First-principles data

orthorhombic La2PtAlSi2 (Imm2, #44) by r2SCAN (remark: doubtful: it includes the strain energy of another functional's geometry) => ΔHf -1.0 eV/atom
Cu2SSe (P3m1) by rev-vdW-DF2 => ΔHf -0.2 eV/atom
cubic RbAgF3 (Pm-3m, #221) by SevenNet-0 (machine-learned potential) => ΔHf -1.8 eV/atom
monoclinic NbCl5 (P2_1/c, #14) by PET-OMat-S (machine-learned potential) (remark: doubtful: it includes the strain energy of another functional's geometry) => ΔHf -1.4 eV/atom; vs measured: NbCl5 (C2/m): formation enthalpy = -798 kJ/mol